Computed values

formula	space group	case	theory	remark	result
aluminum nitride	-	Sc–N defect pair (Sc_Al–N_i), minimum-energy configuration at every charge state	r2SCAN	not checked against measurements	(0/-) thermodynamic transition level above the valence band edge 2.04 eV; linear pressure coefficient of ε(0/-1) − E_VBM 4 meV/GPa; pressure coefficient of the (0/-1) transition level relative to the conduction band, as depth below the CBM 38 meV/GPa
silicon	-	Zn–Co defect pair (Zn_Si–Co_i), minimum-energy configuration at every charge state	HSE06	the spin is unsure	(0/-) thermodynamic transition level above the valence band edge 0.38 eV; linear pressure coefficient of ε(0/-1) − E_VBM -4 meV/GPa; pressure coefficient of the (0/-1) transition level relative to the conduction band, as depth below the CBM -14 meV/GPa
Al8SbAs7	F-43m, cubic	Ta dopant on an Al site (Ta_Al), ordered alloy, 16e site, 4 As neighbours at a mean 2.48 Å	HSE06	spin-orbit coupling matters here, and is left out; less sure for a partly filled d or f shell	(+/0) thermodynamic transition level above the valence band edge 0.71 eV; (+/0) thermodynamic transition level below the conduction band edge 0.95 eV
HZO	Pc, monoclinic	Au dopant on a Hf site (Au_Hf), overall spin moment 1 μB when the defect charge is -4, 0 μB when it is -5, metastable arrangement when it is -4	r2SCAN	one charge is never the lowest (negative U); it has rearranged away from the named sites; an unsure charge correction; this method missed its lab check	(4-/5-) thermodynamic transition level above the valence band edge 2.80 eV; (4-/5-) thermodynamic transition level below the conduction band edge 1.66 eV
zinc-blende ZnSe	F-43m	Re on Zn's site	HSE06	spin-orbit coupling matters here, and is left out; less sure for a partly filled d or f shell; the host's gap may be too narrow	(2+/+) thermodynamic transition level above the valence band edge 0.46 eV; (2+/+) thermodynamic transition level below the conduction band edge 1.96 eV; (+/0) thermodynamic transition level above the valence band edge 1.48 eV; (+/0) thermodynamic transition level below the conduction band edge 0.94 eV
zinc-blende GaAs	F-43m	Ga on As's site next to N on As's site, in its lowest form at each charge	r2SCAN	-	(-/2-) thermodynamic transition level above the valence band edge 0.63 eV; linear pressure coefficient of ε(-1/-2) − E_VBM 12 meV/GPa; pressure coefficient of the (-1/-2) transition level relative to the conduction band, as depth below the CBM 98 meV/GPa
4H-silicon carbide	-	Al–vacancy defect pair (Al_Si–V_Si), Si_h–Si_k site pair, M(q = -1) = 2 μ_B, M(q = -2) = 3 μ_B	DD-r2SCAN	the same atoms are lower as another defect; the spin is unsure; may be a broken-symmetry spin state; the pair isn't bound at some charges	(-/2-) thermodynamic transition level above the valence band edge 1.89 eV; (-/2-) thermodynamic transition level below the conduction band edge 1.61 eV
rhombohedral lanthanum aluminate	-	Mg–Sr defect pair (Mg_Al–Sr_La), minimum-energy configuration at every charge state	r2SCAN	the pair may not be bound; one charge would lose its carrier to a band; not checked against measurements	(0/2-) thermodynamic transition level above the valence band edge -0.30 eV